Computed values

We ran HSEsol+SOC on the (10-10) surface of TaMo5 in P-3m1 (15.5 Å film) (remark: doubtful: it includes the strain energy of another functional's geometry) and found that its surface energy per unit area is 3.59 J/m2.

When the (110) surface plane of AsLa2Te in P4/mmm (6.3 Å thick) is calculated with AM05 (remark: doubtful: it includes the strain energy of another functional's geometry), the surface energy per unit area is 0.52 J/m2.

We ran HSE06 on the (100) surface plane of MgSe3Zn2 in I-4m2 (8.1 Å thick) and found that its surface energy per unit area is 0.39 J/m2.

When the (11-20) surface plane of ordered K0.5Na0.5GeAs in P3m1 (7.6 Å thick) is calculated with r2SCAN, the surface energy per unit area is 0.49 J/m2.

When the (10-10) surface plane of CoGa3Ge2La3 in P-62m (12.4 Å thick) is calculated with HSE06 (remark: doubtful: it includes the strain energy of another functional's geometry), the surface energy per unit area is 0.97 J/m2.

When the (100) surface plane of Ga5NP4 in Imm2 (3.7 Å thick) is calculated with PBEsol, the surface energy per unit area is 0.65 J/m2.

When the (100) surface plane of BaSiSr in Pnma (4.2 Å thick) is calculated with PBEsol, the surface energy per unit area is 0.51 J/m2.

When the (110) surface plane of In2Sn in C2/m (8.4 Å thick) is calculated with MS-B86bl (remark: doubtful: it includes the strain energy of another functional's geometry), the surface energy per unit area is 0.31 J/m2.